{"compound": "Lu2Cu(SO4)2(TeO3)2", "space_group": "P-1", "system": "at 300 K", "method": "r²SCAN", "frequency below which heat is carried (50%) [cm-1]": 39, "frequency below which heat is carried (90%) [cm-1]": 170}
{"compound": "Sr3InRhO6", "space_group": "R-3c", "system": "T/K = 300", "method": "r²SCAN", "frequency below which heat is carried (50%) [cm-1]": 68, "frequency below which heat is carried (90%) [cm-1]": 188}
{"compound": "Ba2TiOF6", "space_group": "Cc", "system": "T/K = 300", "method": "r²SCAN", "frequency below which heat is carried (50%) [cm-1]": 45, "frequency below which heat is carried (90%) [cm-1]": 712}
{"compound": "ScPSe4", "space_group": "C2/m", "system": "T/K = 600", "method": "r²SCAN+rVV10", "frequency below which heat is carried (50%) [cm-1]": 35, "frequency below which heat is carried (90%) [cm-1]": 130}
{"compound": "CoTa2O6", "space_group": "P42/mnm", "system": "at 300 K", "method": "r²SCAN+U", "frequency below which heat is carried (50%) [cm-1]": 72, "frequency below which heat is carried (90%) [cm-1]": 252}
{"compound": "Ba3Rh2O9", "space_group": "R-3c", "system": "at 600 K", "method": "r²SCAN", "frequency below which heat is carried (50%) [cm-1]": 46, "frequency below which heat is carried (90%) [cm-1]": 172}
{"compound": "SrInAlTe4", "space_group": "P4/nbm", "system": "at 600 K", "method": "r²SCAN+rVV10", "frequency below which heat is carried (50%) [cm-1]": 30, "frequency below which heat is carried (90%) [cm-1]": 71}
{"compound": "BaCeN2", "space_group": "P63/mmc", "system": "at 300 K", "method": "r²SCAN", "frequency below which heat is carried (50%) [cm-1]": 71, "frequency below which heat is carried (90%) [cm-1]": 216}
{"compound": "K2PdP2", "space_group": "Cmcm", "system": "T/K = 300", "method": "r²SCAN+rVV10", "frequency below which heat is carried (50%) [cm-1]": 40, "frequency below which heat is carried (90%) [cm-1]": 119}
{"compound": "SmCrS3", "space_group": "Pnma", "system": "T/K = 300", "method": "r²SCAN", "frequency below which heat is carried (50%) [cm-1]": 59, "frequency below which heat is carried (90%) [cm-1]": 191}
{"compound": "Sr2CaBiN", "space_group": "P4/mmm", "system": "T/K = 300", "method": "r²SCAN+rVV10", "frequency below which heat is carried (50%) [cm-1]": 74, "frequency below which heat is carried (90%) [cm-1]": 298}
{"compound": "hcp Ru", "space_group": "P63/mmc", "system": "at 600 K", "method": "r²SCAN", "frequency below which heat is carried (50%) [cm-1]": 164, "frequency below which heat is carried (90%) [cm-1]": 217}
{"compound": "CeCuH4", "space_group": "Ama2", "system": "T/K = 300", "method": "r²SCAN", "frequency below which heat is carried (50%) [cm-1]": 70, "frequency below which heat is carried (90%) [cm-1]": 118}
{"compound": "ZnMnFe4O8", "space_group": "F-43m", "system": "T/K = 300", "method": "r²SCAN+U", "frequency below which heat is carried (50%) [cm-1]": 59, "frequency below which heat is carried (90%) [cm-1]": 140}
{"compound": "CaZrO3 (calcium zirconium trioxide)", "space_group": "R-3", "system": "T/K = 600", "method": "r²SCAN", "frequency below which heat is carried (50%) [cm-1]": 70, "frequency below which heat is carried (90%) [cm-1]": 217}
{"compound": "pseudobrookite iron(III) titanate", "system": "T/K = 300", "method": "r²SCAN+U", "frequency below which heat is carried (50%) [cm-1]": 68, "frequency below which heat is carried (90%) [cm-1]": 232}
{"compound": "Mo3Al8", "space_group": "C2/m", "system": "T/K = 300", "method": "r²SCAN", "frequency below which heat is carried (50%) [cm-1]": 112, "frequency below which heat is carried (90%) [cm-1]": 244}
{"compound": "TlAcI", "space_group": "R-3m", "system": "T/K = 600", "method": "r²SCAN+rVV10", "frequency below which heat is carried (50%) [cm-1]": 26, "frequency below which heat is carried (90%) [cm-1]": 82}
{"compound": "BaCaSi", "space_group": "Pnma", "system": "at 300 K", "method": "r²SCAN", "frequency below which heat is carried (50%) [cm-1]": 35, "frequency below which heat is carried (90%) [cm-1]": 141}
{"compound": "W2O3(PO4)2", "space_group": "Pnma", "system": "T/K = 600", "method": "r²SCAN", "frequency below which heat is carried (50%) [cm-1]": 60, "frequency below which heat is carried (90%) [cm-1]": 380}
{"compound": "CaGeSeO6", "space_group": "P312", "system": "at 300 K", "method": "r²SCAN", "frequency below which heat is carried (50%) [cm-1]": 100, "frequency below which heat is carried (90%) [cm-1]": 218}
{"compound": "Gd6IrO12", "space_group": "R-3", "system": "T/K = 300", "method": "r²SCAN", "frequency below which heat is carried (50%) [cm-1]": 52, "frequency below which heat is carried (90%) [cm-1]": 125}
{"compound": "MgGeTeO6", "space_group": "P-31c", "system": "T/K = 600", "method": "r²SCAN", "frequency below which heat is carried (50%) [cm-1]": 98, "frequency below which heat is carried (90%) [cm-1]": 274}
{"compound": "SrBiO2Cl", "space_group": "Cmcm", "system": "T/K = 300", "method": "r²SCAN", "frequency below which heat is carried (50%) [cm-1]": 54, "frequency below which heat is carried (90%) [cm-1]": 373}